With TASK, we obtain for Ta substituting for Sc (3-fold site) in Sc4P3Te [P63/mmc] (3.12% Ta) a density of states within about 0.4 eV of the Fermi level of 0.289 states/eV per atom.
With r²SCAN, we obtain for Bi substituting for Se (site 2 of 4) in a sheet of WMo2Se4Te2 (1 in 12) a net spin moment of the cell of 1 μB and a largest spin moment on one atom of 0.282 μB.
Calculations on a sheet of Ni2SeS3 with GAM yield a calculated widest gap near the Fermi level of 0.241 eV and a calculated gap between filled and empty levels of 0.241 eV.
Calculations on a (100) thin film of NbRh5 intermetallic (~8 Å thick, outermost Nb replaced by Ta) with r²SCAN yield a work function of 4.81 eV.
Calculations on a neutral Ag-on-Sn antisite in Ag4Sn3Se8 [R-3m] (30-atom cell) with r²SCAN yield a mean outward shift of the defect site's first shell of neighbours of 0.025 Å and a largest shift of a host atom of 1.658 Å.
With r²SCAN, we obtain for SrCaCoMoO6 [No. 82] a volume of 11.9 Å³ per atom.
Calculations on neutral strontium on the barium site (Sr_Ba) in BaSrAu4 intermetallic [No. 191] (24-atom host supercell, chemical potentials taken from the elemental phases) with HSE06 (remark: doubtful: it includes the strain energy of another functional's geometry) yield a formation energy of 0.13 eV.
Calculations on a carbon substitutional on nitrogen (C_N) (next to 3 Nb and 3 Ta) in TaNbVN3 (tantalum niobium vanadium nitride) [No. 156] (8.33% C substitution) with LDA (VWN) yield a density of states within about 0.4 eV of the Fermi level of 0.288 states/eV per atom.